{"compound": "orthorhombic Y5Ir2In4(010) surface", "space_group": "Pbam", "method": "RPBE", "adsorption energy of C by RPBE [eV]": 1.216, "adsorption energy of CH3 by RPBE [eV]": -0.25, "adsorption energy of C less that of CH3 by RPBE [eV]": 1.47}
{"compound": "tetragonal LuYRh8B8(001) surface", "space_group": "P-4m2", "method": "RPBE", "adsorption energy of C by RPBE [eV]": 2.09}
{"compound": "orthorhombic NbCoB3(131) surface", "space_group": "Cmcm", "method": "RPBE", "adsorption energy of C by RPBE [eV]": 2.37}
{"compound": "cubic SmPt3S4(211) surface", "space_group": "Pm-3n", "method": "RPBE", "adsorption energy of C by RPBE [eV]": 3.09}
{"compound": "tetragonal Sc2O(001) surface", "space_group": "I41/amd", "method": "RPBE", "adsorption energy of C by RPBE [eV]": -0.47}
{"compound": "Ru2NbAl", "space_group": "Fm-3m", "system": "(110) surface", "method": "RPBE", "adsorption energy of C by RPBE [eV]": 1.49}
{"compound": "Cd5Te4S", "space_group": "R3m", "system": "(11-20) surface", "method": "RPBE", "remark": "relaxed again to a volume 9% larger than its try's", "adsorption energy of C by RPBE [eV]": 4.87}
{"compound": "hexagonal SrAuP(10-12) surface", "space_group": "P63/mmc", "method": "RPBE", "adsorption energy of C by RPBE [eV]": 3.93}
{"compound": "orthorhombic MnFe2Ga3(131) surface", "space_group": "Cmmm", "method": "RPBE", "adsorption energy of C by RPBE [eV]": 2.83}
{"compound": "β′-Mg9Si5(11-23) surface", "method": "RPBE", "adsorption energy of C by RPBE [eV]": 2.13}
{"compound": "tetragonal NaRuAs(001) surface", "space_group": "P4/nmm", "method": "RPBE", "adsorption energy of C by RPBE [eV]": 4.89}
{"compound": "Mn5Al", "space_group": "Cmmm", "system": "(131) surface, slab: large", "method": "RPBE", "remark": "relaxed again to a volume 8% smaller than its try's", "adsorption energy of C by RPBE [eV]": 1.64, "adsorption energy of O by RPBE [eV]": -1.17, "adsorption energy of C less that of O by RPBE [eV]": 2.81}
{"compound": "CsCl-type CoAl(110) surface", "method": "RPBE", "adsorption energy of C by RPBE [eV]": 2.03}
{"compound": "cubic CoS2(100) surface", "space_group": "Pa-3", "method": "RPBE", "adsorption energy of C by RPBE [eV]": 3.163, "adsorption energy of CH3 by RPBE [eV]": 1.15, "adsorption energy of C less that of CH3 by RPBE [eV]": 2.01}
{"compound": "FeSi-type CoGe(110) surface", "method": "RPBE", "adsorption energy of C by RPBE [eV]": 2.089, "adsorption energy of CH3 by RPBE [eV]": 0.76, "adsorption energy of C less that of CH3 by RPBE [eV]": 1.33}
{"compound": "monoclinic Hf2Zr3N4(010) surface", "space_group": "C2/m", "method": "RPBE", "adsorption energy of C by RPBE [eV]": -0.28, "adsorption energy of O by RPBE [eV]": -2.38, "adsorption energy of C less that of O by RPBE [eV]": 2.10}
{"compound": "tetragonal KPt4Si4(100) surface", "space_group": "I422", "method": "RPBE", "adsorption energy of C by RPBE [eV]": 2.764, "adsorption energy of CH3 by RPBE [eV]": 0.08, "adsorption energy of C less that of CH3 by RPBE [eV]": 2.68}
{"compound": "Sc6O5", "space_group": "C2/m", "method": "RPBE", "adsorption energy of C by RPBE [eV]": -0.62}
{"compound": "NiRh2S4", "space_group": "Fd-3m", "system": "(100) surface", "method": "RPBE", "adsorption energy of C by RPBE [eV]": 3.31}
{"compound": "CaCu2In", "space_group": "P63/mmc", "system": "(0001) surface", "method": "RPBE", "adsorption energy of C by RPBE [eV]": 3.24}
{"compound": "rhombohedral Mg2RhZn3", "space_group": "R-3m", "method": "RPBE", "remark": "+3.11 eV on another face", "adsorption energy of C by RPBE [eV]": 3.69}
{"compound": "Mn2Co3Al", "space_group": "P-3m1", "system": "(10-12) surface, slab: large", "method": "RPBE", "adsorption energy of C by RPBE [eV]": 1.07, "adsorption energy of O by RPBE [eV]": -1.04, "adsorption energy of C less that of O by RPBE [eV]": 2.104}
{"compound": "Nb5N6", "space_group": "P63/mcm", "system": "(10-12) surface", "method": "RPBE", "adsorption energy of C by RPBE [eV]": 2.39}
{"compound": "Sr2Pd3", "space_group": "Cmce", "system": "(100) surface, slab: large", "method": "RPBE", "adsorption energy of C by RPBE [eV]": 3.10, "adsorption energy of O by RPBE [eV]": -0.31, "adsorption energy of C less that of O by RPBE [eV]": 3.417}
{"compound": "alpha-PdBi2", "space_group": "C2/m", "system": "(001) surface", "method": "RPBE", "adsorption energy of C by RPBE [eV]": 4.52}
{"compound": "rhombohedral Dy2PdZn16(0001) surface", "space_group": "R3m", "method": "RPBE", "remark": "relaxed again to a volume 8% larger than its try's", "adsorption energy of C by RPBE [eV]": 2.35}
{"compound": "B2 HfCo(110) surface", "space_group": "Pm-3m", "system": "slab: large", "method": "RPBE", "adsorption energy of C by RPBE [eV]": 0.90, "adsorption energy of O by RPBE [eV]": -2.34, "adsorption energy of C less that of O by RPBE [eV]": 3.237}
{"compound": "cubic ScNi4Sn(111) surface", "space_group": "F-43m", "system": "slab: large", "method": "RPBE", "adsorption energy of C by RPBE [eV]": 2.04, "adsorption energy of O by RPBE [eV]": -0.37, "adsorption energy of C less that of O by RPBE [eV]": 2.41}
{"compound": "B20 CoSi", "method": "RPBE", "remark": "+2.38 eV on another face", "adsorption energy of C by RPBE [eV]": 3.02}
{"compound": "tetragonal CuGa2AsTe2(001) surface", "space_group": "I-4m2", "method": "RPBE", "adsorption energy of C by RPBE [eV]": 5.14}
{"compound": "tetragonal FePd7(114) surface", "space_group": "I4/mmm", "method": "RPBE", "adsorption energy of C by RPBE [eV]": 2.60}
{"compound": "TiNiGe", "space_group": "Pnma", "system": "(210) surface", "method": "RPBE", "adsorption energy of C by RPBE [eV]": 2.21}